rev-vdW-DF2 gives Mo(CH3NCH2)(N(CH3)2)3 adsorbed on Mo/Si-terminated tetragonal MoSi2(110) a longest C-N bond length in the adsorbate of 1.48 Å.